First-principles data

We ran PBEsol on a neutral In-on-As antisite in In6P3As2Sb (P-4m2) (24-atom supercell, referenced to the pure elements) and found that its formation energy is 1.96 eV.
When a neutral Al-on-Ga antisite (site 1 of 6) in Ga6AlAs7 (Cm) (42-atom supercell, referenced to the pure elements) is calculated with PBE (remark: doubtful: it includes the strain energy of another functional's geometry), the formation energy is -0.27 eV.